formula, case, method, result
"IrH(PF3)4 + SiH2 → Ir(SiH3)(PF3)4 (insertion, gas phase)", -, ωB97X-D3(BJ), "internuclear distance R(Ir-H) of the ruptured bond in the reaction product 3.30 Å; BO_Mayer(Ir–H) of the broken bond in the product 0.00; new Ir–Si bond length in the product 2.45 Å; Ir-Si Mayer BO (bond formed, product) 0.69; new Si–H bond length in the product 1.49 Å; Si-H Mayer BO (bond formed, product) 0.94"
gas-phase ligand exchange Ir(acac)(cod) + SiH(CH3)3 → IrH(cod) + Si(CH3)3(OC(CH3)(CHC(CH3)(O))), "acac: acetylacetonate, cod: 1,5-cyclooctadiene", ωB97X-D3(BJ), "Ir-H distance (new bond, first product) 1.64 Å; Mayer bond order of the new Ir-H bond in the first product 0.91; Hirshfeld charge of Ir in the first product 0.16 e; distance between the newly bonded Si and O atoms in the second product 1.68 Å; Mayer bond order between the newly bonded Si and O atoms in the second product 1.01; Hirshfeld charge at the Si center of the second product 0.45 e"